First-principles data

* amorphous InGaZnO4 of low density (5.53 g/cm³), O atom (bonded to 5 Zn; 3.41 Å from the defect) at interstitial H (charge +1; as a hydroxyl; nearest metals Zn at 2.5 Å, In at 2.6 Å, Zn at 2.6 Å, Ga at 2.7 Å and Zn at 2.9 Å): HSE06 on r2SCAN geometries (remark: such values missed their lab check; a learned potential made the glass; the structure isn't a minimum in HSE06; includes a lasting rearrangement of the glass) ¹⁷O quadrupole coupling constant (C_Q) 2.40 MHz
* a-SiO2 (4.1 OH/nm²), reaction O-H* + HfCp(OMe)3 → O-Hf(C5H5)(OMe)2* + MeOH (HfCp(OMe)3 = (cyclopentadienyl)trimethoxohafnium) at a full inhibitor layer of bis(dimethylamino)dimethylsilane (bound by SiMe2(NMe2)2 + H* → SiC4H12N* + C2H7N; 2.1 per nm²), less one molecule per cell,, 1.45 nm² supercell, gas pressure 10 Pa: transition-state theory on optB88-vdW//r2SCAN+rVV10 (remark: not checked against measurements; one patch of a glass that a learned potential made; the reference layer relaxed to a lower form; the slab has a lower form; with estimated vibrations) k_B T² d ln k/dT for the reaction from the adsorbed state at 250 °C 0.23 eV, lg(k/s⁻¹) for the reaction starting from the adsorbed state, 250 °C 6.9, log10 of the reverse rate constant in s⁻¹ at 250 °C 10.2, lg of the reactive collision probability at the surface at 250 °C -1.4
* rutile-type TiO2–SiO2 superlattice with (101) interfaces, P21/c phase, 2/1 stacking of cation planes, no applied stress, in the undistorted rutile frame: DFT (LDA) (remark: not checked against measurements) a-axis lattice constant 4.386 Å, b-axis lattice constant 4.408 Å, c lattice parameter 2.868 Å, V/f.u. 27.72 Å³, maximum lattice angle deviation from 90° 0.5 °
* solid Yb(bipy)(S2CNEt2)3, molecular crystal, SG P21/c, 4 f.u./primitive cell: rev-vdW-DF2 ρ_calc 1.683 g/cm3, lattice parameter along the unique axis 10.475 Å
* amorphous oxide with a metal composition of In:Ga:Zn = 4:2:3, O atom (bonded to 4 In at 2.12 to 2.46 Å), pristine, quenched model 2: LAK on r2SCAN geometries (remark: such values missed their lab check; a learned potential made the glass) ¹⁷O quadrupole coupling constant (C_Q) 4.88 MHz
* slab model of the monoclinic HfO2 (001) surface (P21/c, free-standing, 6 cation layers), each face with 1 extra O in peroxide form per 26 Å² surface cell: r2SCAN+rVV10 (remark: not checked against measurements) surface energy σ (mean of both faces, relative to the crystal and free O2 at 0 K) 2.03 J m-2, E_form from bulk monoclinic P21/c and free molecular O2 at 0 K 557.9 meV per cation, adsorption energy per O atom as peroxide, relative to the bare film and O2 (negative if favorable) 0.001 eV, absolute vacuum-level difference between the two surfaces 0.00 eV, ionization energy shift with respect to the bare film (referenced to the bulk band edge, average of both faces) 0.13 eV
* pyridine adsorbed on Ru(0001), with a full layer of H in fcc hollows, not dissociated, surface concentration 0.99E14 cm-2: r2SCAN+rVV10 closest nonbonded contact between adsorbate N and surface Ru 3.63 Å
* the reaction Ti(CH3)Cl3(g) + 6 SiHCl3(g) → TiSi2(s) + SiCl3CH3(g) + 3 SiCl4(g) + 6 HCl(g): rev-vdW-DF2 (remark: this method missed its lab check, putting depositions too far uphill) electronic energy change of the reaction, ΔE 3.52 eV, Gibbs free energy change at 200 °C for gaseous reactants and products each at 1 bar 2.09 eV, Gibbs free energy change at 300 °C for gaseous reactants and products each at 1 bar 1.81 eV, Gibbs free energy change at 400 °C for gaseous reactants and products each at 1 bar 1.52 eV